Simulation summary

LC-ωPBE-D3(BJ)/SMD//B3LYP-D4 with no outer waters predicts that the aqueous conversion of [Ba(C2H7O7P2)(H2O)6]⁺ (dodecahedral, singlet, ligand bound by 2 phosphoryl O, protonated at alcohol O and phosphoryl O ×3) to [Ba(C2H7O7P2)(H2O)5]⁺ (dodecahedral, singlet, ligand bound by 1 alcohol OH and 2 phosphoryl O, protonated at coordinated alcohol O and phosphoryl O ×3) (balanced by liquid water; ligand, in any protonation state: 1-hydroxyethane-1,1-diphosphonate) (remark: not checked against measurements) has a standard-state Gibbs free energy change (25 °C) of -1.0 kJ/mol. r2SCAN+rVV10 predicts that the etch step PF3(g) → F (on 1 Ga) + PF2 (on 1 As) (PF3 breaking its P-F bond) on pristine GaAs(110) (1.35 nm² supercell) (remark: not checked against measurements) has an energy barrier from the adsorbed reactants to the transition state of 0.71 eV, a saddle-point energy relative to the separated-reactant asymptote of 0.17 eV, a ΔE‡_rev of 0.32 eV and an overall forward barrier (maximum energy rise between any two states in reaction order) of 0.71 eV. r2SCAN meta-GGA gives an added La atom in a-Ni60Nb40 (relaxed from the largest voids, site-averaged) (remark: this method missed its lab check; a learned potential made the glass; other atoms move most in some hops; single hops understate the barrier to diffusion) a single-hop diffusion barrier, easiest hop of 1.72 eV. r2SCAN+rVV10 predicts that the etch step (*N)2(*NH)Si(NH2) + HCl(g) → (*N)(*NH)SiCl(NH2) + *NH (HCl breaking the Si-N back bond (to *N)) on a-Si3N4 (NH2 areal density = 4.3 nm⁻², NH areal density = 4.3 nm⁻²) (four-coordinate Si site, Si-N = 1.71/1.71/1.81/1.85 Å in the initial state, 1.85 Å bond dissociates, 1.16 nm² periodic cell) (remark: its edge-sharing tetrahedra may be unusually reactive; one patch of a glass that a learned potential made; one site of one small amorphous model; the surface is metastable, as it has a lower form) has a calculated E_LUMO − E_HOMO of the reacted thin slab (surface states counted, any gas product removed) of 4.00 eV. LC-ωPBE-D3(BJ)/SMD//B3LYP-D4 gives the aqueous cleavage of the Si-O bond of Si(OH)3-OH by acetic acid (3 added explicit waters, c(etchant) = 1 mol/L, along the associative path) (remark: this method missed its lab check; no saddle was found, so a constrained structure stands in for it) a G(TS1) − G(separated reactants) for Si–O formation at 25 °C of 68.6 kJ/mol. DFT-LDA predicts that a (101) superlattice of rutile TiO2 and SnO2 (1 and 3 cation planes in turn, stress-free, space group Pc, the ideal rutile cell's axes, single domain at 0 K and fixed strain) (remark: the same calculation in r2SCAN+rVV10 missed its lab check; undoped rutile TiO2 comes out much too soft) has an orientationally averaged static dielectric constant of 25.7, an ε⊥(ω = 0) normal to the layers of 14.8, a total (electronic + ionic) dielectric constant along a of 25.1, a static dielectric tensor component εbb of 34.3 and a c-axis static κ of 17.6. HSE06-D3(BJ) on r2SCAN+rVV10 geometries gives one Si guest atom on free-standing monolayer 1H-WSe2 with a top-and-bottom pair of V_Se (closest possible) (remark: r2SCAN+rVV10 missed the one such barrier measured; bonds of the sheet break open; partly strain, at r2SCAN+rVV10's lattice constant) a transition-state energy for permeation relative to the free atom of -3.06 eV and a TS energy for passing through the layer relative to the pristine-layer adatom of -1.68 eV. r2SCAN+rVV10 predicts that the reaction Cl(g) + H* → HCl(g) (abstraction by a radical) at a surface Si atom on H-covered (11-20) face of 4H-SiC (surface cell area 1.07 nm²) (remark: other bonds change too) has a d(Cl–H) at the TS (bond formed) of 2.25 angstrom, a R(Si-H) in the transition-state geometry, bond broken of 1.54 angstrom and a lower bound on ν_imag at the transition state of 251 1/cm. r2SCAN+rVV10 gives the reaction H* → H(g) (desorption of a radical) at a surface In atom on otherwise clean 2×2-reconstructed InP(111)A (with a bare neighbouring P atom, 1.80 nm² surface cell) (remark: not checked against measurements) an energy of desorption of 1.42 eV. r2SCAN meta-GGA predicts that a regular Ge-Ge bond near the interface of GeO2 on Ge(001) (model 2) (0.3 Å into the Ge from interface 1, at a site bonded to 3 Ge + 1 O, Fermi level at the VBM of Ge) (remark: one site in one model; not checked against measurements) has a formation energy from the neutral site as built, charge +2 of 2.11 eV and a formation energy from the neutral site as built, charge 0 of 0.00 eV. r2SCAN+rVV10 predicts that tetragonal (P42/nmc) HfO2 with La on 6.25% of the cation sites and compensating vacancies on 1.56% of the O sites (clamped to the polar phase's (111) plane at +2% biaxial strain, in its own lowest orientation, one quasi-random Hf30La2O63 cell) (remark: this method missed its lab check; the tetragonal cell is distorted, and is tetragonal only on average) has an energy referenced to the polar Pca21 film of 14.2 meV per formula unit. RPBE on rescaled rev-vdW-DF2 geometries gives H substituting for one Ti atom at a depth of 0.4 Å in Si/Ti-terminated TiSi(210) (axes b < c < a, H sits at the side of the vacancy, whose formation is included) (remark: the same calculation in rev-vdW-DF2 missed its lab check on pure metals) a ΔE_sub for H replacing Ti, gas-phase ½ H2 and solid Ti references of 2.10 eV and a segregation energy ΔE_seg referenced to a like site 5.1 Å beneath the surface (negative values favour this site) of -1.16 eV. r2SCAN meta-GGA predicts that Zr-substituted wurtzite ZnO (cation-site fraction 4.17%) with compensating cation vacancies (cation-site fraction 4.17%) (unstressed, disorder represented by a single Zn44Zr2O48 quasirandom cell) (remark: not checked against measurements) has a squared thickness-mode coupling factor k_t² of 6.6 %. ωB97M-V//ωB97X-D3(BJ) gives gaseous Cu(nacnac)(C2H4) (name: (N,N'-dimethyl-2,4-pentanediiminato)(ethylene)copper) (remark: not checked against measurements) a vertical ionization energy of 6.57 eV and an adiabatic IE of 6.43 eV. PBEsol ΔSCF on r2SCAN+rVV10 geometries gives an I atom (in I3Sn; bonded to Sn) of the adsorbed product of the step O-H* + SnI4 → O-SnI3* + HI on hydroxyl-terminated wurtzite ZnO(0001) with bridging OH at a surface density of 5.6 nm⁻² (θ = 0.92 nm⁻²) (remark: its lab check passed, but had no case like this; the slab has an unscreened polarization field; the slab's own field lowers the top's lines by roughly 0.2 eV against the substrate's; the product may have lower forms; less sure, as electrons probably drifted into a level that the hole pulls down) an I 3d5/2 core-level binding energy (CLBE, from the surface's pre-adsorption vacuum level, aligned to one measured peak) of 623.34 eV. r2SCAN meta-GGA predicts that an O atom (bonded to 1 Ga and 2 Zn; 2.96 Å from the defect) at an O vacancy (charge 0; the missing O was bonded to 2 In and 1 Ga; nearest metals Ga at 1.5 Å, In at 1.7 Å, In at 2.5 Å, Ga at 2.8 Å and Zn at 3.1 Å) in non-crystalline In–Ga–Zn oxide with [In]:[Ga]:[Zn] = 2:3:1 (remark: not checked against measurements; a learned potential made the glass; with the core hole its sign may differ) has an O 1s XPS binding energy shift (initial-state approximation) referenced to the mean of all O sites in the defect-free film of -0.21 eV and an initial-state O 1s core-level binding energy shift relative to the same atom in the defect-free structure of -0.15 eV. r2SCAN ΔSCF on r2SCAN+rVV10 geometries predicts that a surface Zr atom (bonded to 6 O, and to Cl of the adsorbate; 1.7 Å below the adsorbate-free surface's top heavy atom; one of 2 alike) beside intact adsorbed Si2Cl6 on hydroxylated monoclinic ZrO2(-111), with 4.5 bridging OH per nm² (coverage 0.75 per nm²) (remark: its lab check passed, but had no case like this; partly dissociated, with a bond stretched by over 18%; a bond of the surface opens; less sure for a transition metal in a compound) has a Zr 3d5/2 CLS relative to the substrate component of 0.18 eV, a Zr 3d5/2 XPS shift due to initial-state effects, measured from the substrate's own peak of 0.17 eV and a final-state component of the Zr 3d5/2 CLS (referenced to the substrate line) of 0.01 eV. PBEsol on HSE06 geometries gives a N-on-O substitution neighboring a N-on-O substitution in cubic MgO (Fm-3m, no. 225) (charge +2, spin 1, about D2h symmetry, nucleus: Mg with 4 O at 1.91 to 2.17 Å and 2 N at 2.01 to 2.03 Å, 2.01 Å from the atom with the most spin, mean of 2 alike) (remark: the isotropic part lacks core polarization) a ²⁵Mg Fermi contact term a_iso of 1.95 MHz and an axial component b of the ²⁵Mg hyperfine tensor (A∥ = A_iso + 2b) of -0.46 MHz. HSE06 on r2SCAN geometries predicts that a Ga atom (bonded to 4 O; to 5 O without the defect; 2.47 Å from the defect) at an O vacancy holding one H (charge +1; as H on metal; the missing O was bonded to 2 Ga and 1 Zn; nearest metals Ga at 2.1 Å, Zn at 2.4 Å, Ga at 2.5 Å, Ga at 2.6 Å and Zn at 3.2 Å) in amorphous Ga-Zn mixed oxide with a molar Ga-to-Zn ratio of 2:1 (remark: such values missed their lab check; a learned potential made the glass) has a ⁷¹Ga quadrupolar coupling constant C_Q of 15.5 MHz. LAK on r2SCAN geometries predicts that an O atom (bonded to 3 Ga; 2.82 Å from the defect) at an O vacancy holding one H (charge -1; as H on metal; the missing O was bonded to 2 Ga and 1 Zn; nearest metals Ga at 1.6 Å, Zn at 2.0 Å, Ga at 2.9 Å, Zn at 3.0 Å and Zn at 3.3 Å) in amorphous Ga-Zn mixed oxide with a molar Ga-to-Zn ratio of 1:5 (remark: such values missed their lab check; a learned potential made the glass; metals trap two of the electrons, and in HSE06 such forms are almost never as stable as charge +1) has an oxygen-17 quadrupolar coupling C_Q of 5.44 MHz. rev-vdW-DF2 predicts that the reaction Ru(C6H6)(chd)* + O* → Ru(C6H6)* + cyclo[CH(O)CH2CH2CHCHCH]* on Ru(10-15) precovered with 5.9 O per nm² (1.69 nm² cell, chd: 1,3-cyclohexadiene) (remark: the barrier may be far too high, as the path may not begin at the reactant's lowest pose; the layer rearranges into a higher form than its reference, and a lower one may exist; the search may have missed a lower arrangement of the layer; the barrier may be too low, as DFT didn't follow the whole path; a lower path may have been missed; DFT didn't follow the whole path) has a r(Ru···C) of the scissile bond in the transition structure of 2.74 angstrom, a length of the forming C-O bond in the transition state of 1.47 angstrom, a magnitude of the imaginary frequency at the transition state in the rigid-slab approximation of 42 1/cm, a net Bader charge of the adsorbate at the transition state of -0.56 e and a ZPE correction to the forward barrier of 0.06 eV. TASK on r2SCAN geometries predicts that InP:Hf (F-43m, N_Hf = 6.1×10²⁰ cm⁻³, 3.12% of In sites) (periodically arranged neutral impurities, cell dimensions from r2SCAN+rVV10 for the undoped crystal, no spin-orbit interaction) (remark: not checked against measurements) has a Hf character of the CBM of 0.2 % and a minority-spin CBM minus majority-spin CBM of 0.018 eV. DFT (PBEsol) predicts that the band of the umbrella of CH3 bonded to Si and W (mixed with the antisymmetric deformation of CH3 bonded to Si and W; 2 modes per cell) at the reacting site after the step SiMe3(NMe2) → SiMe3* + NMe2* on pristine W(110) (1.1 nm² supercell) (remark: not checked against measurements; the product may have lower forms) has an infrared band strength per cell for out-of-plane polarisation of 3.7 km/mol. r2SCAN meta-GGA gives an O atom (bonded to 1 In and 2 Ga; 2.86 Å from the defect) at an O vacancy with one H 3.0 Å away (charge -1; as H on metal; the missing O was bonded to 1 In and 2 Zn; the metals nearest to the vacant site are In at 1.5 Å, Zn at 1.7 Å, Zn at 2.6 Å, Ga at 3.1 Å and Zn at 3.1 Å) in non-crystalline In–Ga–Zn oxide with [In]:[Ga]:[Zn] = 1:1:4 (remark: such values missed their lab check; a learned potential made the glass; metals trap two of the electrons, and in HSE06 such forms are almost never as stable as charge +1) an oxygen-17 quadrupolar coupling C_Q of 4.86 MHz and a η (EFG) of 0.60. HISS predicts that an In dangling bond (back-bonded to two P and one O) near the HfO2/In-terminated InP(001) interface (0.9 Å into the InP from interface 2, the lower cation-terminated (001) face of InP against HfO2, total charge 0, reaction: In-H → bare In + H in a nearby bond) (remark: one path at one site in one model; the bonds that change differ from those named; not checked against measurements) has an activation energy of the forward reaction of 2.08 eV. r2SCAN molecular dynamics gives one impact of a neutral 25 eV F atom on clean TiN(100) (normal impact, 0.1 Å off the highest Ti site, straight-line path 0.10 Å from an Ti 0.2 Å beneath the top and 0.10 Å from an N 2.2 Å beneath the top, slab temperature 0 K, depth zero at the host's top atom, positive beneath and negative above it) (remark: one trajectory, not a mean) a ΔE_pot(t = 0.5 fs) of -2.93 eV, a ΔE_pot(t = 4.2 fs) of -3.97 eV, a ΔE_pot(t = 7.9 fs) of -4.81 eV, a ΔE_pot(t = 12.5 fs) of 16.55 eV, a ΔE_pot(t = 13.3 fs) of 19.25 eV and a ΔE_pot(t = 21.5 fs) of 1.28 eV. r2SCAN+rVV10//rev-vdW-DF2 predicts that C6H6-precovered Mo(321) (1.2 C6H6 per nm²) with adsorbed NH3 (1.67 nm² surface supercell) (remark: the same calculation in rev-vdW-DF2 missed its lab check on clean surfaces; the clean surface's cell may differ in width) has an E_ads − E_ads(clean surface), positive if weaker of 0.14 eV. binary-encounter-Bethe (BEB) theory on Hartree-Fock orbitals with an ωB97M-V threshold predicts that gaseous AsFCl2 (name: dichlorofluoroarsine) (remark: this method missed its lab check) has a maximum total ionisation cross section by electron impact of 9.78 Å². TASK gives In_P near the interface of pseudomorphic In0.5Ga0.5As on InP(001) (2.1 Å from interface 1 on the InP side, site with 4 In neighbors) (remark: one site in one model; the same calculation in HSE06 missed its lab check) an effective Hubbard correlation energy U of the defect at charge +1 of 0.31 eV, an effective Hubbard correlation energy U of the defect at charge 0 of 0.35 eV and an effective Hubbard correlation energy U of the defect at charge -1 of 0.49 eV. r2SCAN meta-GGA predicts that vacancy-assisted Co migration in orthorhombic Si2Zr (Cmcm, no. 63) (Si-site substitution with a V_Si partner, c < a < b setting) has a QTAIM (Bader) net atomic charge of Co at the saddle point of -0.25 e, a Co magnetic moment at the saddle point of 1.72 μB, a V_rel (saddle point) of -2.3 Å^3, a nearest cobalt-silicon distance at the transition state of 2.32 angstrom and a nearest cobalt-zirconium distance at the transition state of 2.65 angstrom. optB86b-vdW on r2SCAN geometries predicts that vacancy-assisted Os migration in tetragonal Al3Ti (I4/mmm, no. 139) (Os substituting for Al together with an Al vacancy as the initial state, whose lowest-energy solute-vacancy complex places Os on an Ti site) (remark: not checked against measurements; the host rearranges differently round the pair and the lone vacancy) has an impurity–vacancy binding energy (positive if attractive) of 0.62 eV. rev-vdW-DF2 predicts that the cyclic fragment cyclo[CH2CH2CHCHCH2CHCHCH] adsorbed at the Al/Cu-terminated (101) facet of θ-CuAl2 (remark: this method missed its lab check) has a formation energy (reference species: CH4(g), H2(g)) of 7.79 eV.